DFT results

the Ge-for-Hf substitution in a metal-insulator-metal structure of monoclinic HfO2(010) with Mo(110) contacts and 5.6 nm⁻² of excess O (interface 1, 2.8 Å from the electrode's outermost plane, site with 7 O neighbours, 9.4×10¹³ per cm²) was studied in GGA-PBEsol (remark: one site in one model; includes another atom's leaving its site; another form of the defect shifts it differently; only its sign was checked against measurements), where its shift of the electron barrier (positive if the effective work function rises) equals 0.33 eV.
Within GGA-PBEsol, interstitial C in a stack of amorphous HfO2 between TiN(001) electrodes (in the electrode's outer plane at interface 1, 8.6×10¹³ per cm²) (remark: one site in one model; only its sign was checked against measurements) is found to have a shift of the electron barrier (positive if the effective work function rises) of 0.15 eV.
Within LAK, interstitial Cl in a stack of monoclinic HfO2(001) sandwiched between Ti3AlC(001) electrodes (1.9 Å from the terminating plane of the electrode at interface 1, density per area 7.5×10¹³ cm⁻²) (remark: one site in one model; another form of the defect shifts it differently; only its sign was checked against measurements) is found to have a shift of the electron barrier (positive if the effective work function rises) of -0.05 eV.